Simulation summary

Formula & Space group & System & Functional & Remark & Result \\
\hline
TaNi3 & Pm-3m & - & mBEEF & - & ΔH_f -0.17 eV/atom \\
EuLi4P3 & P4/mmm & - & DFT-PBEsol & - & density ρ 3.446 g/cc; mean nearest-neighbour distance 2.444 Å; cell parameter a 4.077 Å; c 7.905 Å; Li-site bond length averaged over the 9 nearest neighbours 2.681 Å \\
MgZn2Se3 & I-4m2 & - & DFT-PBEsol & - & static k value 9.2 \\
Hf3Zr3CoBi2 & P-62m & - & DFT (r2SCAN) & - & DOS within ~0.2 eV of E_F 0.671 states/eV per atom \\
Sr2NiPdS4 & C2/m & - & GW (G0W0 from r2SCAN) & - & theoretical VBM–CBM gap 0.72 eV \\
C14H20CuF12N2O2 & P2/c & under 1.5 GPa & PBEsol+DMFT & - & theoretical VBM–CBM gap 2.56 eV \\
ZrTaNi2Si4 & P4mm & - & DFT-PBEsol & - & volume per atom 14.1 Å³/atom \\
Sc3Rh2Pt & P4/mmm & - & DFT (r2SCAN) & - & cell parameter a 3.228 Å; c 9.757 Å; density ρ 8.748 g/cc; mean nearest-neighbour distance 2.798 Å \\
BeCd5Te6 & P3m1 & constrained to the BeZn5Te6 lattice & DFT (r2SCAN) & - & mean nearest-neighbour distance 2.579 Å; Cd-site bond length averaged over the 4 nearest neighbours 2.653 Å \\
W2B3 & Imm2 & +1% biaxial strain in the (100) plane & DFT-PBEsol & - & volume per atom 9.8 Å³/atom \\
Ag3Bi2 & C2/m & - & DFT-PBEsol & - & ΔH_f 0.10 eV/atom \\
Cr2Te2BrI & Pmm2 & spins alternating (010) planes & hybrid DFT (HSE06) & - & theoretical VBM–CBM gap 0.00 eV \\
uranium digermanide (UGe2) & Cmmm & - & DFT-PBEsol & - & volume per atom 19.2 Å³/atom \\
Pb2Hg2SeTe3 & Cm & - & hybrid DFT (HSE06) & - & theoretical E_g (direct) 0.612 eV \\
Cu4In3Sn3 & P3m1 & constrained to the Au4In3Sn3 lattice & DFT (LDA) & - & theoretical VBM–CBM gap 0.00 eV \\
vanadium(V) oxide (V2O5) & Pbam & [010], [001] shear strain component = +4.5% & PET-OMAD-S (machine-learned potential) & - & E(ε) − E(0) 2.898 meV per atom; shear stress 1.459 GPa \\
KMoOsO6 & P-31c & - & DFT (r2SCAN) & - & ΔH_f -1.68 eV/atom \\
AgNi8CuSn2 & P3m1 & - & hybrid DFT (HSE06) & - & ΔH_f 0.08 eV/atom \\
Sb2S2Te & I4/mmm & - & r2SCAN-L & - & volume per atom 25.8 Å³/atom \\
MnAu14Sn & P4/mmm & - & BEEF-vdW & doubtful: it includes the strain energy of another functional's geometry & ΔH_f 0.01 eV/atom \\
HgZn4S3Se2 & I-4m2 & - & DFT-PBEsol & - & ΔH_f -0.63 eV/atom \\
CdHgGe2P3As & P1 & - & BEEF-vdW & doubtful: it includes the strain energy of another functional's geometry & ΔH_f 0.03 eV/atom \\
In4Al2P5As & P3m1 & constrained to the In4Ga2P5As lattice & evGW@r2SCAN & - & theoretical E_g (direct) 1.673 eV \\
CaCu2Al & R-3m & - & DFT (LDA) & - & volume per atom 18.2 Å³/atom \\